{"compound": "one HF molecule on free-standing monolayer 1H-MoS2 with a vacancy of one Mo and three of its S neighbours (cut from the upper face)", "system": "at the physisorption minimum on the top side", "method": "r2SCAN+rVV10", "remark": "the defect has reconstructed, with an atom moved to another site; the molecule can also react with the sheet", "calculated electronic bandgap at the Gamma point (periodic sheet, 77 atoms) [eV]": 0.98}
{"compound": "one C atom on isolated single-layer h-BN with a tetravacancy of one N and its three neighbours, functionalized with 6 H atoms, one on each rim atom", "system": "as landed", "method": "r2SCAN+rVV10", "remark": "bonds of the sheet break open", "calculated electronic bandgap at the Gamma point (periodic sheet, 74 atoms) [eV]": 2.19}
{"compound": "single Cl atom on free-standing 1L h-BN with a four-atom vacancy of one B plus its three first neighbours", "system": "as landed", "method": "r2SCAN+rVV10", "remark": "bonds of the sheet break open", "calculated electronic bandgap at the Gamma point (periodic sheet, 68 atoms) [eV]": 2.38}